Calculated properties

- Ca₂Ba₂Sb₂O (I4/mmm): r²SCAN net magnetic moment μ 0.0 μB per atom
- NiFe2SiO6 (Pbca): r2SCAN+U maximum local magnetic moment 3.82 Bohr magnetons, spontaneous magnetization 0.21 T, energy gain of the FM state over the most stable alternative spin configuration -176 meV per magnetic atom